According to optB88-vdW//r2SCAN+rVV10, the reaction Ta(NMe2)5 → Ta(NMe2)4* + NMe2* (Ta(NMe2)5 = pentakis(dimethylamido)tantalum) at a full inhibitor layer of aniline (bound by aniline → C6H6N* + ½ H2; 2.0 per nm²) on bare W(110) slab (1.48 nm² of surface per supercell) (remark: not checked against measurements) has an energy of the transition state with respect to the separated reactants of 0.51 eV, an energy barrier with respect to the adsorbed state of 1.78 eV and a ΔE<sub>TS</sub>, inhibited minus uninhibited surface, each at its best site of 2.46 eV. At the r2SCAN+rVV10 level, the reaction O-H* + HfCp(NMe2)3 → O-Hf(C5H5)(NMe2)2* + HNMe2 (HfCp(NMe2)3 = (cyclopentadienyl)tris(dimethylamido)hafnium) at a full inhibitor layer of butylphosphonic acid (bound by BuPO3H2 + OH* → PC4H10O3* + H2O; 3.3 per nm²), less one molecule per cell, on amorphous HfO2 with 6.7 OH per nm² (1.19 nm² cell) (remark: not checked against measurements; from a constrained structure, not a true saddle; one patch of a glass that a learned potential made) shows an energy of the transition state with respect to the separated reactants of -1.08 eV, an energy barrier with respect to the adsorbed state of 0.13 eV and a ΔE<sub>TS</sub>, inhibited minus uninhibited surface, each at its best site of 0.65 eV. According to HSE06-D3(BJ)//r2SCAN+rVV10, the reaction N-H* + WCl5 → N-WCl4* + HCl at a full inhibitor layer of acetylacetone (enol) (bound by Hacac + NH2* → C5H7O2* + NH3; 3.4 per nm²), less one molecule per cell, on amorphous Si<sub>3</sub>N<sub>4</sub>, surface groups: 4.3 NH<sub>2</sub>/nm² + 4.3 NH/nm² (1.16 nm² of surface per supercell) (remark: not checked against measurements; from a constrained structure, not a true saddle; its edge-sharing tetrahedra may be unusually reactive; one patch of a glass that a learned potential made; the slab has a lower form; the true top may be higher) has an energy of the transition state with respect to the separated reactants of 0.21 eV, an energy barrier with respect to the adsorbed state of 1.86 eV and a ΔE<sub>TS</sub>, inhibited minus uninhibited surface, each at its best site of 1.98 eV. According to rev-vdW-DF2//r2SCAN+rVV10, the reaction O-H* + Hf(MeCp)2Me(OMe) → O-Hf(MeCp)2Me* + MeOH (Hf(MeCp)2Me(OMe) = methoxo(methyl)bis(methylcyclopentadienyl)hafnium) at a full inhibitor layer of butylphosphonic acid (bound by BuPO3H2 + OH* → PC4H10O3* + H2O; 3.4 per nm²) on amorphous SiO2 with 4.1 OH per nm² (1.45 nm² cell) (remark: not checked against measurements; a higher saddle may lie on the way; a spectator ligand has slipped on or left its metal; an unconfirmed saddle; one patch of a glass that a learned potential made; the slab has a lower form) has an energy of the transition state with respect to the separated reactants of 2.59 eV, an energy barrier with respect to the adsorbed state of 3.55 eV and a ΔE<sub>TS</sub>, inhibited minus uninhibited surface, each at its best site of 3.32 eV.